β-Al2TiO5, +1% uniaxial strain parallel to [001] by DFT (PBEsol) => lowest optical-branch frequency at the BZ center (negative for an imaginary mode) 159.8 cm-1, mean electronic dielectric constant ε∞ 4.160, static refractive index n(0) averaged over directions 2.040 [lab value: unstrained Al2TiO5 (Cmcm): refractive index 2.025 (at 589 nm, least principal value)]
La2SnSe in R-3m by DFT (PBEsol) (remark: doubtful) => phonon contribution to the basal-plane electrical resistivity at 300 K 64.75 uOhm cm, phonon-limited electrical resistivity ρc at 300 K 114.0 uOhm cm, electron-phonon coupling strength λ 0.293, mean free path le of conduction electrons at 300 K 6.777 nm